transition-state theory on r²SCAN+rVV10 predicts that tricarbonyl(trimethylenemethane)ruthenium adsorbed on a full inhibitor layer of butanal (bound by butanal → C4H7O* + H*; 3.8 per nm²) on bare C54-phase TiSi2(001) (1.57 nm² periodic slab, gas held at 10 Pa) (remark: not checked against measurements; the inhibitors move aside, over an unknown barrier; the slab has a lower form; with estimated vibrations) has a log10 of the equilibrium fractional coverage by the intact molecule, ignoring reactions (250 °C) of -8.2.
r²SCAN on r²SCAN+rVV10 geometries gives the reaction Zn-O + H2O → Zn-OH + H-O of one molecule with one Zn-O bond in amorphous Zn2SiO4 (at one 2.09 Å bond picked for a low product, with the attacked Zn bonded to 4 O, and the leaving O to 1 Si and 2 Zn at angles of 97° and 137° to the bond) (remark: barely checked against measurements; a learned potential made the glass; probably about 0.2 eV too low, to judge by coupled cluster on molecules; the search is unsure in glasses with a metal; a higher saddle may lie on the way) a transition-state energy (relative to the free gas and the empty glass) of -0.15 eV and an activation barrier (from the molecule's lowest state beside the bond) of 0.70 eV.
ωB97M-V//ωB97X-D3(BJ) gives the gas-phase dissociation Ga(CH2Ph)Cl2⁺ → GaCl2 + CH2Ph⁺ (remark: not checked against measurements) a dissociation energy at 0 K of 1.40 eV.
PBEsol predicts that non-crystalline Co80Si20 (melt-quenched, begun with parallel moments) (remark: a learned potential made the glass) has a density of 8.26 g/cm³.
r²SCAN with half a core hole gives an O atom (neighbours Ga at 1.86 Å (which has 5 O), In at 2.08 Å (5 O), In at 2.08 Å (5 O)) in amorphous In-Ga-Zn oxide (In:Ga:Zn = 1:2:1) (defect-free, quenched sample 2, 1 eV broadening, energy scale calibrated to ZnO's measured peak) (remark: not checked against measurements; a learned potential made the glass) a peak cross-section of the O K-edge absorption (1st of 4 peaks) of 0.90 Mb, a peak cross-section of the O K-edge absorption (2nd of 4 peaks) of 0.83 Mb, a peak cross-section of the O K-edge absorption (3rd of 4 peaks) of 0.82 Mb and a peak cross-section of the O K-edge absorption (4th of 4 peaks) of 0.48 Mb.
r²SCAN + defect scattering theory gives a rhenium-on-aluminum antisite defect in Al6Re (Cmcm, No. 63) (Al 8e site) (remark: not checked against measurements; only the initial slope, as a whole at.% may add far less) a residual resistivity in the dilute limit (averaged over directions) of 98.3 μΩ cm per at.%, a residual resistivity in the dilute limit (along a) of 160 μΩ cm per at.%, a residual resistivity in the dilute limit (along b) of 72.7 μΩ cm per at.% and a residual resistivity in the dilute limit (along c) of 62.4 μΩ cm per at.%.
RPBE ΔSCF on r²SCAN+rVV10 geometries predicts that a C atom (bonded to 3 H and C; one of 3 alike) of intact adsorbed (2,4-dimethylpentadienyl)(ethylcyclopentadienyl)ruthenium on pristine ruthenium (0001) substrate (areal coverage of 0.99 per square nanometer) (remark: not checked against measurements; partly dissociated, with a bond stretched by over 18%) has a core-level C 1s binding-energy shift (relative to C bonded to 3 H and C in gaseous Ru(EtCp)(dmpd), 1.51 Å from its heavy neighbour, after adding the adsorbate-free surface's work function) of -0.31 eV.
scalar-relativistic ωB97M-V gives the Lu–Ir pair (neutral atoms, isolated) (lowest-lying state found, classical elastic scattering, repulsive part of the interaction, vs. relative kinetic energy) (remark: not checked against measurements) a momentum-transfer cross section (at 100 eV) of 5.01 Å², a momentum-transfer cross section (at 300 eV) of 3.45 Å², a momentum-transfer cross section (at 1000 eV) of 2.12 Å² and a momentum-transfer cross section (at 3000 eV) of 1.26 Å².
r2SCAN gives O vacancy with 2 added H atoms near the amorphous SiO2/amorphous InGaZnO4 interface (1.6 Å from interface 1 on the amorphous SiO2 side) (remark: one site in one model; includes a wider rearrangement of the stack; its depth differs with its charge; not checked against measurements) a binding energy (positive if bound) relative to 2 free H atoms (charge +2 before and after) of 5.92 eV and a binding energy (positive if bound) relative to 2 free H atoms (Fermi level at the CBM of amorphous InGaZnO4) of 5.92 eV.
optB88-vdW//rev-vdW-DF2 predicts that SiBr2N(CH3)2* → SiBrN(CH3)2* + Br* on the Si-terminated tetragonal WSi2(112) surface (remark: not checked against measurements) has a reaction energy (each species adsorbed separately) of -0.18 eV.
ωB97M-V//PBE0-D3(BJ) gives the gas-phase reaction Al(Me-amd)(C2H5)2 → AlH(Me-amd)(C2H5) + C2H4 (Me-amd: N,N'-dimethylacetamidinate) (remark: this method missed its lab check) a reaction enthalpy at 298 K of 121.4 kJ/mol.
ωB97X-D3(BJ) gives gaseous MoHF4⁺ (singlet, rearranged, cation of: tetrafluorohydridomolybdenum) (remark: lacks the spin-orbit correction) a Mo-H distance of 2.770 Å and a shortest Mo-F distance of 1.796 Å.
DD-r²SCAN gives Zn on Al's site in wurtzite AlN (P63mc) (in its lowest form at each charge) (remark: not checked against measurements) a relaxation volume (charge -1, Fermi level at the valence band top) of 4.1 Å³, a relaxation volume (charge -1, Fermi level at the conduction band bottom) of -2.9 Å³, a slope of the formation energy with tensile biaxial strain in the (001) plane (charge -1, Fermi level at the valence band top) of -184 meV/% and a slope of the formation energy with tensile strain under uniaxial stress along [100] (charge -1, Fermi level at the valence band top) of -66 meV/%.
optB88-vdW//r²SCAN+rVV10 predicts that MoCl5 adsorbed on a full inhibitor layer of butanethiol (bound by BuSH → C4H9S* + ½ H2; 6.1 per nm²), less one molecule per cell, on clean (0001) surface of cobalt (simulation cell cross-section 1.47 nm²) (remark: not checked against measurements; the adsorbed precursor has a lower state, perhaps behind a barrier; the adsorbed precursor is ionized, so this holds only at about one per cell) has a molecular adsorption energy (negative if bound) of -1.63 eV.
HSE06 predicts that a nitrogen substitutional on oxygen adjacent to a nitrogen substitutional on oxygen in bixbyite In2O3 (charge state +1, total spin 1/2, approximate point group C2) has a net spin on all the In atoms of 0.03 electrons, a net spin on all the N atoms of 0.88 electrons and a net spin on all the O atoms of 0.09 electrons.
CCSD(T)//ωB97X-D3(BJ) gives the gas-phase dissociative ionization e⁻ + Ta(NEt)H3 → TaH3 + NEt⁺ (rearranged) + 2 e⁻ (remark: not checked against measurements) a thermochemical threshold energy at 0 K of 13.69 eV.